LDA predicts that Pb₄Te₃Se (space group Pm3̄m) (remark: doubtful: it includes the strain energy of another functional's geometry) has a mixing enthalpy with respect to Fm3̄m PbTe and Fm3̄m PbSe of 24.36 meV atom⁻¹.